crystal & symmetry & method & density [g/cc] \\
\hline
Be$_2$Li$_2$O$_3$ & C2/m, No. 12 & DFT-PBEsol & 2.36 \\